Computed values

According to r²SCAN+rVV10//rev-vdW-DF2, the reaction Ru(CH2CHCH2)2(cod)* → Ru(CH2CHCH2)2* + cod* on Ru(0001) precovered with 1.9 CH2CHCH2 per nm² (1.59 nm² cell, cod: 1,5-cyclooctadiene) (remark: the same calculation in rev-vdW-DF2 missed its lab check on clean surfaces' barriers; DFT didn't follow the whole path; the saddle is mainly another motion than the bond's breaking) has an activation energy from the adsorbed reactant of 1.83 eV and an energy of the activated complex relative to the reactant in the gas phase of 0.22 eV.
According to r²SCAN+rVV10//rev-vdW-DF2, the conversion of Ir(acac)(CO)₂* to co-adsorbed Ir(CO)₂* and acac* on Ir(211) covered beforehand with 7.7 CO per nm² (1.82 nm² cell, acac: acetylacetonate) (remark: the same calculation in rev-vdW-DF2 missed its lab check on clean surfaces' barriers; an adsorbed state may be short-lived; it may split as it lands) has an activation energy from the adsorbed reactant of 0.26 eV.
At the optB88-vdW//rev-vdW-DF2 level, dissociation of adsorbed BHOC(CH₃)(CHC(CH₃)(O)) into adsorbed BOC(CH₃)(CHC(CH₃)(O)) and an adsorbed H atom on the (111) surface of Mo (remark: the same calculation in rev-vdW-DF2 missed its lab check) shows an activation energy from the adsorbed reactant of 0.23 eV.
According to r²SCAN+rVV10//rev-vdW-DF2, the surface reaction CHCHCHC_ads → CHCHCH_ads + C_ads over Rh(100) (remark: the same calculation in rev-vdW-DF2 missed its lab check) has an activation energy from the adsorbed reactant of 0.66 eV.